Task: estimate the r²SCAN result for ordered Ba0.5Ca1.5CoNaN (space group Fmmm).
Answer: atomic volume 21 Å3/atom

Task: estimate the r²SCAN result for Si substituting for P (site 4 of 4) in In3GaP2As2 (space group R3m) (1 in 12).
Answer: length of lattice vector a 4.167 Å, c-axis length 82.22 Å, average distance from the dopant site to its 4 nearest neighbors 2.551 Å and lattice volume change on a per-atom basis 0.275 %

Task: estimate the r²SCAN result for S substituting for N in H4FeNBr3 (space group P63) (1 in 4) (remark: doubtful: two programs disagree under PBEsol).
Answer: lattice volume change on a per-atom basis 0.596 %

Q: What does GFN1-xTB (tight binding) give for AlAs5Ga4InP (space group Cm)?
A: The atomic volume is 24 Å3/atom.

Task: estimate the GGA-PBEsol result for SeZr (space group P63/mmc).
Answer: electronic DOS in a window of about ±0.4 eV centered on the Fermi energy 0.369 states/eV per atom, arithmetic mean of the Voigt and Reuss shear moduli 79.67 GPa, aggregate Young's modulus Y (VRH) 198.6 GPa, elastic constant C11 182.5 GPa, elastic constant C12 92.55 GPa and elastic constant C13 94.86 GPa

Task: estimate the r²SCAN result for a neutral Se-on-Au antisite in KNaAu2Se2 (space group Amm2) (24-atom cell, from the pure elements).
Answer: energy of formation 1.0 eV

Q: What does r²SCAN+rVV10 give for a (100) slab of NbO3Sr (space group Pnma) (5.7 Å thick)?
A: The electron work function is 2.5 eV.

Q: What does r²SCAN give for Hg_Zn in GaHf4N2Zn (space group P-6m2) (1/4 substitution)?
A: The length of lattice vector a is 3.220 Å, the c-axis length is 13.88 Å, the average distance from the dopant site to its 12 nearest neighbors is 3.079 Å and the lattice volume change on a per-atom basis is 0.934 %.